Simulation summary

## gamma-magnesium silver antimonide, after r2SCAN structural relaxation
r2SCAN + SOC results
remark: without dispersion, so weakly bound layers or chains may lie too far apart
ρ₀ × λ, isotropic constant electron mean free path: 59.3 ×10⁻¹⁶ Ω m²